Simulation summary

According to DFT-LDA, SnAuSb [Pmn21] (remark: doubtful: it includes the strain energy of another functional's geometry) has a formation energy from the elements of -0.16 eV per atom.
At the DFT (PBEsol) level, Cd2Mg2KP3 [R-3m] shows a formation energy from the elements of -0.45 eV per atom.
At the SevenNet-0 (machine-learned potential) level, PdRuZr4 [P4/mmm] shows a shear modulus (VRH average) of 14.01 GPa, an E_VRH of 40.49 GPa, a single-crystal elastic constant C11 of 159.2 GPa, a single-crystal elastic constant C12 of 129.0 GPa, a single-crystal elastic constant C13 of 105.7 GPa and a single-crystal elastic constant C33 of 131.2 GPa.
According to DFT (PBEsol), MgCaRb2F6 [Fm-3m] has a bulk modulus K of 62 GPa.
According to MACE-MPA-0 (machine-learned potential), Pb4CGe3 [P-4m2] has a lowest zone-centre optic mode frequency (negative when imaginary) of 32.22 1/cm.
At the r2SCAN+D3(BJ)-ATM level, K2HfCl4Br2 [I4/m] (remark: doubtful) shows an electron effective mass m* of 1.96 m_e.
According to SevenNet-l3i5 (machine-learned potential), MgHg5Se4Te2 [P31m] has a bulk modulus K of 38 GPa.
According to GAM, Zn2La2PSbO2 [P4mm] (-1.5% strain applied along the [100] axis) has a lowest zone-centre optic mode frequency (negative when imaginary) of 37.67 1/cm.
At the DFT (PBEsol) level, beta-Mg2P2O7 (remark: without LO-TO splitting) shows an ω_max(Γ) of 1111 1/cm.
At the DFT (PBEsol) level, Nb3Ru2Mo [Amm2] shows a density of states N(E) averaged over approximately EF ± 0.2 eV of 0.836 states/eV per atom, a shear modulus (VRH average) of 92.94 GPa, an E_VRH of 246.5 GPa, a free-carrier plasma energy averaged over all directions of 5.053 eV, a bulk resistivity × MFP, directional mean of 9.329 10⁻¹⁶ Ω m² and a ν_VRH of 0.326.
According to AM05, CuAuMg4 [I422] has an average volume per atom of 18.7 Å³ per atom.
According to PET-OMat-S (machine-learned potential), V5Hf [Cmmm] has a formation energy from the elements of 0.11 eV per atom.
At the r2SCAN meta-GGA level, TiZr3N4 [Pmmm] shows a formation energy from the elements of -1.90 eV per atom.
At the HSE06 hybrid DFT level, ScYGe [P4/nmm] shows a formation energy from the elements of -0.86 eV per atom.
According to DFT (PBEsol), wurtz-stannite Cu2MgSiSe4 (applied [010]–[100] shear of +2.25%) has a lowest zone-centre optic mode frequency (negative when imaginary) of 40.90 1/cm.
At the DFT-LDA level, ZrHfS2Te2 [P-3m1] shows a density of states N(E) averaged over approximately EF ± 0.2 eV of 0.337 states/eV per atom, a shear modulus (VRH average) of 29.16 GPa, an E_VRH of 70.71 GPa, a single-crystal elastic constant C11 of 109.8 GPa, a single-crystal elastic constant C12 of 21.48 GPa and a single-crystal elastic constant C13 of 14.27 GPa.